First-principles data

rev-vdW-DF2 predicts that NH3 adsorbed on the Mo(110) surface precovered with 1.1 × 10^14 C6H6/cm² (in-plane cell area 1.75 nm²) (remark: this method missed its lab check on clean surfaces; the clean surface's cell may differ in width) has a change in adsorbate binding energy from the clean surface (positive = weakened, negative = strengthened) of 0.09 eV.